Simulation summary

Within G0W0@PBEsol, OsRu3Si4 in Im-3m (start: PBEsol) is found to have a G0W0 quasiparticle weight at the Fermi level (PBEsol starting point) of 0.74, a reduction in band dispersion at EF by G₀W₀ corrections to PBEsol of -12 % and an occupied quasiparticle bandwidth from one-shot GW on PBEsol of 13.75 eV.

Within G0W0@PBEsol, Ba2KNb4O12 in I4/mmm (start: PBEsol) is found to have a G0W0 quasiparticle weight at the Fermi level (PBEsol starting point) of 0.64, a reduction in band dispersion at EF by G₀W₀ corrections to PBEsol of 1 % and an occupied quasiparticle bandwidth from one-shot GW on PBEsol of 0.50 eV.

Within G0W0@PBEsol, F3Nb2O3 in R-3m (start: PBEsol) is found to have a G0W0 quasiparticle weight at the Fermi level (PBEsol starting point) of 0.59, a reduction in band dispersion at EF by G₀W₀ corrections to PBEsol of 10 % and an occupied quasiparticle bandwidth from one-shot GW on PBEsol of 0.46 eV.

Ca2NbO6Ti in P21/c (start: PBEsol) was studied in G0W0@PBEsol, where its G0W0 quasiparticle weight at the Fermi level (PBEsol starting point) equals 0.58, its reduction in band dispersion at EF by G₀W₀ corrections to PBEsol equals 9 % and its occupied quasiparticle bandwidth from one-shot GW on PBEsol equals 0.52 eV.